Formula, Space group, Case, Method, Result
N₂Pr₄Te₃(0 1 1) surface, No. 62, "top layer Te, then Pr", r2SCAN+rVV10, "shift of the outer Te atoms toward the vacuum, relative to the slab midplane 0.03 Å"
hafnium metal (Hf), No. 194, "(101̄2)-oriented surface, top layer Hf, then 2 Hf", r²SCAN, "shift of the outer Hf atoms toward the vacuum, relative to the slab midplane -0.10 Å"